Simulation summary

## CdMoTeO6 (P-421m), N on O's site, site 4e at 0.28 0.78 0.79
r2SCAN+rVV10 with HSE06 band edges results
remark: further charges may be stable
luminescence band width at 300 K for capture of an electron by the defect with charge 0: 0.62 eV

## monoclinic TlSbP<sub>2</sub>S<sub>6</sub> (P2<sub>1</sub>), substitutional bromine impurity at the sulfur site, site 2a at 0.33 0.42 0.0, in the growth that favours it most
r2SCAN+rVV10 with HSE06 band edges results
defect formation energy ΔH<sub>D</sub>,q (q = +1, E<sub>F</sub> = E<sub>V</sub>): -0.43 eV
defect formation energy ΔH<sub>D</sub>,q (q = 0, E<sub>F</sub> = E<sub>V</sub>): 1.35 eV
defect formation energy ΔH<sub>D</sub>,q (q = -1, E<sub>F</sub> = E<sub>V</sub>): 2.61 eV